DFT results

| crystal | symmetry | system | functional | remark | result |
|---|---|---|---|---|---|
| BiSbSe₃ | - | 2D sheet | HSE06@PBE | - | calculated electronic band gap 1.13 eV |
| Ca-Zn-In compound CaZnIn₅ | P4/mmm | Ga substituting for In (12-fold site), 1 in 20 | r2SCAN | - | ΔE_sub 0.29 eV |
| barium palladium silicide BaPdSi₃ | I4mm | (100)-oriented surface, 6.6 Å film | HISS | doubtful: it includes the strain energy of another functional's geometry | γ_surf 0.83 J/m² |
| Hf2NbS3Te3 | P3m1 | neutral Hf vacancy (next to 6 S), 36-atom cell, from the pure elements | MACE-MPA-0 (machine-learned potential) | doubtful: it includes the strain energy of another functional's geometry | energy of formation 7.40 eV |
| zirconium rhodium antimonide Zr₆RhSb₂ | P31m | - | optB88-vdW | - | density of states within about 0.4 eV of the Fermi energy 0.860 states/eV per atom |
| strontium iron nitride Sr₃FeN₃ | P6₃/m | Ba substituting for Sr, 1 in 12 | r2SCAN | - | density of states within about 0.4 eV of the Fermi energy 0.205 states/eV per atom; total spin moment m_s of the cell 0.012 Bohr magnetons; largest single-site spin moment (m_max) 1.775 Bohr magnetons |
| ZnMoO4 | P2/c | Pb substituting for Zn, 1 in 8 | MS-B86bl | doubtful: it includes the strain energy of another functional's geometry | ΔE_sub 1.16 eV |
| YCaB₂O₆ | R3̄ | - | r2SCAN | - | cell parameter a 5.017 angstrom; lattice parameter c 16.95 angstrom |